Calculated properties

We ran r2SCAN+rVV10 on VS<sub>3</sub> (P2<sub>1</sub>/m) (at 300 K) and found that its lattice thermal conductivity (a) is 9.6 W/(m K), its lattice thermal conductivity (b) is 13 W/(m K) and its lattice thermal conductivity (c) is 1.4 W/(m K).
When In<sub>3</sub>AlAs<sub>4</sub> (P-43m) (at 600 K) is calculated with r2SCAN+rVV10, the lattice thermal conductivity is 7.4 W/(m K), the isotopically pure lattice thermal conductivity is 7.4 W/(m K), the lattice thermal conductivity in 100 nm grains is 3.7 W/(m K), the lattice thermal diffusivity is 4.8 mm²/s, the isochoric heat capacity is 1.53 MJ/(m³ K) and the heat capacity weighted anharmonic linewidth percent of frequency is 1.6.
When Dy<sub>3</sub>NiGaS<sub>7</sub> (P6<sub>3</sub>) (at 600 K) is calculated with r²SCAN, the lattice thermal conductivity (a) is 0.79 W/(m K), the lattice thermal conductivity (b) is 0.79 W/(m K) and the lattice thermal conductivity (c) is 1.3 W/(m K).
We ran r²SCAN on ZnB4O7 (Cmcm) (at 600 K) and found that its lattice thermal conductivity (a) is 9.9 W/(m K), its lattice thermal conductivity (b) is 11 W/(m K) and its lattice thermal conductivity (c) is 11 W/(m K).